Computed values

orthorhombic Y3CuO (No. 63), neutral Cu vacancy (VCu), 30-atom host supercell / LDA / mean density of states in a window of roughly ±0.4 eV centred on E_F 0.825 states/eV per atom
NiTa2F12 (P-1), sheet, 1 layer / rVV10 / net magnetic moment μ 0.13 μB/atom